DFT results

compound  space group  system  functional  remark  result
magnesium cadmium zinc sulfide (MgCdZnS3)  Cm  neutral interstitial H (H(i)), 36-atom cell  r2SCAN+D3(BJ)-ATM  -  net spin moment of the cell 1 μB; largest spin moment on one atom 0.164 μB
WMoVSe6  -  neutral Se vacancy (next to 1 V and 2 W) in a sheet, 27-atom cell  r2SCAN+rVV10  -  net spin moment of the cell 3 μB; largest spin moment on one atom 1.448 μB
pyrite-type GeN2  Pa-3  Rh substituting for Ge, 1 in 16  r2SCAN meta-GGA  doubtful: the moment doesn't fit the electron count, so bands are partly filled on this k-mesh  net spin moment of the cell 0.893 μB; largest spin moment on one atom 0.231 μB
Zn2V3O8  C2/m  Nb substituting for V (site 1 of 2), 1 in 6  r2SCAN meta-GGA  -  net spin moment of the cell 2 μB; largest spin moment on one atom 1.458 μB
chalcopyrite AgGaS2  I-42d  Pb substituting for Ga, 1 in 16  r2SCAN+rVV10  -  net spin moment of the cell 0.988 μB; largest spin moment on one atom 0.137 μB
BaSnTi2O6  P4mm  F substituting for O (site 4 of 4), 1 in 24  r2SCAN+D3(BJ)  doubtful: the moment doesn't fit the electron count, so bands are partly filled on this k-mesh  net spin moment of the cell 0.778 μB; largest spin moment on one atom 0.150 μB
CrPS4  C2/m  Sb substituting for P, 1 in 6  vdW-DF-C09  -  net spin moment of the cell 18 μB; largest spin moment on one atom 2.950 μB
ordered Mg0.125Cd0.125Zn0.75O  P3m1  neutral missing Zn atom (V(Zn)) (site 1 of 2), 32-atom cell  DFT (PBEsol)  doubtful: the moment doesn't fit the electron count, so bands are partly filled on this k-mesh  net spin moment of the cell 1.681 μB; largest spin moment on one atom 0.308 μB
Ba2HfS4  P21/m  As substituting for S (site 1 of 3), 1 in 16  PBEsol+SOC  -  net spin moment of the cell 0.924 μB; largest spin moment on one atom 0.283 μB; largest orbital moment on one atom, in size 0.005 μB
SrSeO3  Pnma  Fe substituting for Se, 1 in 8  WC  -  net spin moment of the cell 4 μB; largest spin moment on one atom 3.002 μB
hexagonal gadolinium indate  -  Ge-for-In substitution (Ge(In)), 1 in 6  HSE06 hybrid DFT  doubtful  net spin moment of the cell 42 μB; largest spin moment on one atom 6.843 μB
Ta-Ir-Co-Al compound TaIrCoAl  R3m  neutral interstitial H (H(i)), 32-atom cell  DFT (PBEsol)  doubtful: the moment doesn't fit the electron count, so bands are partly filled on this k-mesh  net spin moment of the cell 0.778 μB; largest spin moment on one atom 1.282 μB
S4O15I2  P1  Se substituting for I (site 1 of 2), 25% Se  TASK  -  net spin moment of the cell 0.999 μB
manganese tungsten oxide (Mn3WO6)  R3  Fe-for-Mn substitution (Fe(Mn)) (site 2 of 3), 1 in 12  r2SCAN meta-GGA  -  net spin moment of the cell 19 μB; largest spin moment on one atom 4.260 μB
4H-zinc(II) sulfide  P63mc  Sn-for-S substitution (Sn(S)) (site 1 of 2), 1 in 16  r2SCAN+D3(BJ)-ATM  doubtful: the moment doesn't fit the electron count, so bands are partly filled on this k-mesh  net spin moment of the cell 0.625 μB; largest spin moment on one atom 0.121 μB
YCuS2  P212121  Sb substituting for S (site 1 of 2), 1 in 16  DFT (PBEsol)  doubtful  net spin moment of the cell 0.315 μB; largest spin moment on one atom 0.054 μB
Sr2AlNbO6 (strontium aluminum niobate)  Fm-3m  Ru-for-Nb substitution (Ru(Nb)), 1 in 4  DFT (PBEsol)  -  net spin moment of the cell 3 μB
2H-silicon carbide  P63mc  Au-for-Si substitution (Au(Si)), 2.78% Au  r2SCAN meta-GGA  doubtful  net spin moment of the cell 3 μB
cobalt nickel copper silicide (CoNiCuSi)  F-43m  neutral Ni-on-Cu antisite defect (Ni(Cu)), 32-atom cell  HSE06 hybrid DFT  doubtful  net spin moment of the cell 14.52 μB
Ti3Al  P63/mmc  Cr substituting for Al, 1 in 6  r2SCAN+rVV10  doubtful: the moment doesn't fit the electron count, so bands are partly filled on this k-mesh  net spin moment of the cell 2.039 μB; largest spin moment on one atom 3.230 μB
nickel chromium titanium oxide (NiCr2TiO6)  R3  Nb-for-Ti substitution (Nb(Ti)), 1 in 4  DFT (PBEsol)  -  net spin moment of the cell 17 μB; largest spin moment on one atom 2.484 μB
RbScSe2O6  P63mc  Cl-for-O substitution (Cl(O)) (4-fold site), 1 in 24  r2SCAN+rVV10  -  net spin moment of the cell 1 μB; largest spin moment on one atom 0.173 μB
Ca6TiO8  Fm-3m  N substituting for O (5-fold site), 6.25% N  r2SCAN meta-GGA  -  net spin moment of the cell 0.999 μB
CaGeO3 perovskite  Pnma  As substituting for O (5-fold site), 1 in 24  DFT-LDA  -  net spin moment of the cell 1 μB; largest spin moment on one atom 0.693 μB
ordered AuBr0.5I0.5  Cmme  Co-for-Au substitution (Co(Au)) (6-fold site), 1 in 16  r2SCAN+rVV10  -  net spin moment of the cell 2 μB; largest spin moment on one atom 1.968 μB
antifluorite sodium selenide  -  P-for-Se substitution (P(Se)), 1 in 8  SCAN  -  net spin moment of the cell 1 μB; largest spin moment on one atom 0.272 μB
tetragonal SiS2  I-42d  Fe substituting for Si, 1 in 8  optB88-vdW  -  net spin moment of the cell 4 μB; largest spin moment on one atom 2.989 μB
Mn2SCl2  C2/m  neutral S-on-Mn antisite defect (S(Mn)), 30-atom cell  optB88-vdW  -  net spin moment of the cell 4.982 μB; largest spin moment on one atom 4.441 μB
ordered CsCl0.75Br0.25  Pm-3m  S-for-Br substitution (S(Br)), 1 in 4  r2SCAN meta-GGA  -  net spin moment of the cell 1 μB
LiHSe (lithium hydrogen selenide)  Cc  As-for-Se substitution (As(Se)), 1 in 24  r2SCAN meta-GGA  -  net spin moment of the cell 1 μB
ordered MgZr0.5Ti0.5O3  P4mm  Ta-for-Ti substitution (Ta(Ti)), 1 in 4  r2SCAN meta-GGA  -  net spin moment of the cell 1 μB; largest spin moment on one atom 0.249 μB
rock-salt nickel monoxide  -  H-for-O substitution (H(O)), 1 in 16  SOGGA  not the ground state; doubtful: the moment doesn't fit the electron count, so bands are partly filled on this k-mesh  net spin moment of the cell 23.53 μB; largest spin moment on one atom 1.323 μB